{"compound": "Ge1 Se1", "space_group": "Pmma, #51", "method": "DFT (LDA)", "DOS near EF (about ±0.2 eV) [states/eV per atom]": 0.120}
{"compound": "AgZnIn2", "space_group": "R-3m", "system": "+1.2% biaxial strain in the (0001) plane", "method": "DFT (LDA)", "DOS near EF (about ±0.2 eV) [states/eV per atom]": 0.323}
{"compound": "Bi3 Ga4 P1", "space_group": "P-43m, #215", "system": "constrained to the Ga4AsBi3 lattice", "method": "DFT (LDA)", "DOS near EF (about ±0.2 eV) [states/eV per atom]": 0.079}
{"compound": "Fe1 La2 Te1", "space_group": "R-3m, #166", "method": "hybrid DFT (HSE06)", "DOS near EF (about ±0.2 eV) [states/eV per atom]": 0.450, "spin polarization near the Fermi level [%]": -6.29, "Voigt–Reuss–Hill shear modulus [GPa]": 19.57, "isotropic Young's modulus in the Voigt–Reuss–Hill (VRH) scheme [GPa]": 51.16, "elastic tensor component C11 [GPa]": 69.96, "elastic tensor component C12 [GPa]": 22.94}